First-principles data

When HLaSTe [Pm, No. 6] is calculated with PBEsol, the mean electronic relative permittivity is 7.531 and the long-wavelength refractive index (mean over directions) is 2.744.